{"formula": "layered hexagonal (held flat) AlN with Ge on 6.25% of the cation sites and compensating vacancies on 2.08% of the cation sites", "case": "stress-free, one quasi-random Al44Ge3N48 cell", "xc": "HSE06 on r2SCAN+rVV10 geometries", "remark": "this method missed its lab check", "computed band gap (counting any defect levels) [eV]": 4.22}